DFT results

| formula | space group | case | functional | remark | average electron effective mass [m₀] |
|---|---|---|---|---|---|
| orthorhombic tantalum(V) oxide | Cmmm, orthorhombic | shear strain of +1.5% between the [010] and [100] directions | DFT-LDA | doubtful | 0.39 |
| PbGe5C6 | P3m1 | - | GFN1-xTB (tight binding) | - | 0.39 |
| germanium monophosphide | - | ultrathin sheet, biaxial in-plane strain ε = +0.5% | GGA-PBEsol | - | 0.26 |
| BaSrZr2O6 | R3m | +0.75% biaxial strain in the (0001) plane | GGA-PBEsol | - | 0.76 |
| monoclinic ordered CuCl<sub>0.25</sub>I<sub>0.75</sub> | Cm, monoclinic | at 2 GPa | vdW-DF | - | 0.23 |
| orthorhombic PbSnSeTe | Pmn2<sub>1</sub>, orthorhombic | at 3 GPa | GGA-PBE | doubtful: the gap is so narrow that the bands may be inverted | 0.17 |
| orthorhombic sodium metagermanate | Cmc2<sub>1</sub>, orthorhombic | - | GGA-PBE | - | 0.43 |
| orthorhombic B<sub>2</sub>NP | Amm2, orthorhombic | at 1 GPa | r2SCAN+D4 | - | 0.45 |